Calculated properties

compound, space group, system, theory, average DOS within approximately ±0.4 eV of the Fermi level [states/eV per atom]
Sn2Ni3Pd3, "Pmmm, orthorhombic", "neutral V_Pd center (next to 6 Ni, 2 Pd and 4 Sn), 32-atom cell", r2SCAN+rVV10, 0.665